DFT results

r2SCAN+rVV10 predicts that a surface Co atom (bonded to 7 Si, and to S of the adsorbate; 0.5 Å below the adsorbate-free surface's top heavy atom) beside intact adsorbed thiophene on CoSi<sub>2</sub>(111) (bare, Si-Co-Si termination) (areal coverage of 0.91 per square nanometer) has a shortest bond length Co-Si of 2.29 Å, a longest bond length Co-Si of 2.38 Å and a bond length Co-S (to the adsorbate) of 2.23 Å.